Calculated properties

Within RPA@r2SCAN, Hf2TeSe (Pc, No. 7) is found to have a ΔE_mix vs. I41md HfSe and I41md HfTe of 76.80 meV/atom.

Hf4TeSe3 (C2, No. 5) was studied in mBEEF, where its ΔE_mix vs. I41md HfSe and I41md HfTe equals 40.40 meV/atom.

Within HSE06, Hf4Te3Se (C2, No. 5) (remark: doubtful: it includes the strain energy of another functional's geometry) is found to have a ΔE_mix vs. I41md HfSe and I41md HfTe of 40.67 meV/atom.